First-principles data

- Cu2As (space group P4/nmm), (001) surface, 5.9 Å film: PBEsol+D3(BJ) electronic density of states near the Fermi level (within about 0.2 eV) 0.454 states/eV per atom